Computed values

Compound & Symmetry & Functional & Remark & Energy of mixing from InGa2N3 and AlGa2N3 in the Cmc21 structure [meV/atom] \\
\hline
AlInGa₄N₆ & Cm, No. 8 & PBE+D3 & doubtful: it includes the strain energy of another functional's geometry & 14.84 \\